Simulation summary

ZrCrN2 [P-6] | SevenNet-l3i5 (machine-learned potential) | ΔEf -0.63 eV/atom